Simulation summary

crystal, symmetry, system, method, "near-Fermi-level density of states (DOS, window half-width ≈ 0.2 eV) [states/eV per atom]", average vF [10⁵ m/s]
monoclinic MoW2Zr, P2/m, at 20 GPa, SCAN, 0.661, 5.708